{"compound": "Rb₂PuO₄", "space_group": "I4/mmm", "method": "r2SCAN+U", "energy above hull [meV/atom]": 0.0, "density [g/cm³]": 6.10}
{"compound": "Tl2PbSiTe4", "space_group": "I-42m", "method": "r2SCAN+rVV10 shifted to the HSE06 gap", "theoretical onset above band gap [eV]": 0.36, "onset of direct absorption at 10 per μm [eV]": 2.05, "direct absorption at 589 nm [per μm]": 13, "efficiency of an ideal solar cell 0.5 μm thick by direct absorption [%]": 22.2}
{"compound": "Li₆ReO₆", "space_group": "P1̄", "method": "HSE", "theoretical band gap [eV]": 1.55}
{"compound": "C₁₀H₁₀N₂NaO₄ReS₂", "space_group": "P1̄", "method": "r2SCAN + spin-orbit coupling", "valence spin splitting [meV]": 0.00, "valence spin splitting coefficient α [eV Å]": 0.00, "conduction spin splitting [meV]": 0.00, "conduction spin splitting coefficient α [eV Å]": 0.00}